Computed values

formula & symmetry & case & method & result \\
\hline
Mg3La2YZn6In3 & F222 & - & r²SCAN & avg. distance from Y to its 16 NNs 3.446 Å \\
triclinic As$_3$Ga$_6$N$_2$P & P1, no. 1 & neutral point defect O$_\text{i}$, 24-atom cell & LDA & DOS near E$_F$ (about ±0.4 eV) 0.075 states/eV per atom \\
trigonal AgAl$_3$NiPt & P3m1, no. 156 & (11$\bar{2}$0)-oriented surface, 5.8 Å film & GGA-PBEsol & surface energy σ 1.48 J/m2 \\
monoclinic Li$_2$NiO$_3$ & C2/m, no. 12 & (010)-oriented surface, 4.2 Å film & PBEsol+SOC & work function 5.41 eV \\
orthorhombic AuBr$_5$CuIRb$_2$ & Fmm2, no. 42 & - & r²SCAN & effective mass of electrons 0.29 m₀ \\
tetragonal CHf$_2$N$_2$Nb & I4mm, no. 107 & (110)-oriented surface, 6.7 Å film & rMS-RPBEl & work function 2.48 eV \\
NbW3Mo & Fmm2 & (010) surface, 9.0 Å film & MACE-MPA-0 (machine-learned potential) & surface energy σ 2.97 J/m2 \\
MgZn3W4O16 & C2 & - & r²SCAN & effective mass of electrons 1.61 m₀ \\
K2InBiCl6 & R3 & neutral K interstitial, 30-atom cell & WC & total spin magnetic moment of the cell 1 Bohr magnetons; maximum site-projected spin moment 0.603 Bohr magnetons \\
orthorhombic BiFeO$_4$ & Cmmm, no. 65 & neutral point defect v$_\text{Bi}$, 24-atom cell & PBEsol+DMFT & max. long-lived d moment (PM state) 3.845 Bohr magnetons; maximum short-time (τ = 0) d-shell moment 3.974 Bohr magnetons \\
tetragonal Mo$_5$W$_4$Zr & P4/mmm, no. 123 & (110)-oriented surface, 6.7 Å film & HSE & calculated band gap E$_g$ 0.00 eV \\
orthorhombic Ge$_4$Pd$_3$RhY$_2$ & C222, no. 21 & point defect Ni$_\text{Pd}$ (4-fold site), 1 in 9 & HISS & DOS near E$_F$ (about ±0.4 eV) 0.347 states/eV per atom \\